Cl-doped SnO₂ (P42/mnm, 1.04% of O sites substituted, 5.7×10²⁰ cm⁻³), periodic array of neutral dopants, at the undoped r2SCAN lattice, a competing form, site symmetry m by r2SCAN (remark: not checked against measurements) => energy relative to the preferred form with site symmetry mm2 0.00 eV, mean bond distance between the chlorine atom and its first neighbours 2.389 Å, minimum nearest-neighbor bond length d_min of Cl 2.350 Å, maximum Cl–ligand bond length 2.409 Å, displacement of the Cl atom from its ideal lattice site 0.19 Å